Calculated properties

Crystal; Symmetry; Method; Result
Rb2NaTcF6; I4/mmm; DFT-r2SCAN; "ΔE to next CB (same spin) 0.00 eV; hole effective mass mp* 15 m0; m*_DOS,h 11 m0; Nv at room temperature 9.2e+20 per cm³; E(VB) − E(VB−1) in the spin channel of the valence-band maximum 0.81 eV"
Li7Nb8O24; P1; DFT-r2SCAN; "absolute difference between majority- and minority-spin VBM energies 0.01 eV; spin splitting between the conduction band edges 2.62 eV"
Sc2CoGe2; C2/m; DFT-r2SCAN; ρλ figure of merit along the worst transport axis 53.7 ×10⁻¹⁶ Ω m²
ErHg2; P6/mmm; DFT-r2SCAN; "elastic stiffness constant C11 151 GPa; elastic stiffness constant C12 74.1 GPa; elastic stiffness constant C13 44.1 GPa; elastic stiffness constant C33 98.0 GPa; elastic stiffness constant C44 27.5 GPa"
MnPdTiSe4; Cm; DFT-r2SCAN; "bare plasma frequency ωpl 2.44 eV; r.m.s. Fermi speed 3.08 ×10⁵ m/s; λ × ρ0 27.2 ×10⁻¹⁶ Ω m²; plasma frequency along the direction where it is lowest 2.01 eV; maximum Drude plasma frequency 2.78 eV; ρ × λ (best axis) 22.3 ×10⁻¹⁶ Ω m²"
Li3AgZr2S6; C2/m; r2SCAN shifted to the HSE06 gap; "calculated absorption onset energy minus bandgap 0.71 eV; energy at which direct absorption first reaches 10 per micrometre 2.76 eV; direct absorption coefficient at 589 nm 1.8 per μm; maximum theoretical PV efficiency for a 0.5-micrometer-thick absorber (direct absorption only) 17.2 %"
Ge2SbTe4; C2/m; r2SCAN+rVV10; "4s-projected local density of states at the Fermi level per eV per germanium atom 0.20; 4p-projected local density of states at the Fermi level per eV per germanium atom 0.070; 5s-projected local density of states at the Fermi level per eV per antimony atom 0.11; 5p-projected local density of states at the Fermi level per eV per antimony atom 0.12; 5s-projected local density of states at the Fermi level per eV per tellurium atom 0.008; 5p-projected local density of states at the Fermi level per eV per tellurium atom 0.41"
In12Ga3Sn; Pmmm; DFT-r2SCAN; "⟨V_Bader⟩(In) 25.1 Å3; ⟨V_Bader⟩(Ga) 22.7 Å3; ⟨V_Bader⟩(Sn) 28.7 Å3"